formula  case  functional  remark  Et − Ev (0/-1), Si0.75Ge0.25 [eV]  Et − Ev (0/-2), Si0.75Ge0.25 [eV]  Et − Ev (-1/-2), Si0.75Ge0.25 [eV]
O vacancy near the interface of SiO2 on Si0.75Ge0.25(110) strained to Si  0.3 Å into the a-SiO2 from interface 1  DFT (r2SCAN)  one site in one model; one charge is only metastable; includes a wider rearrangement of the stack; the same calculation in HSE06 missed its lab check  2.21  1.46  0.71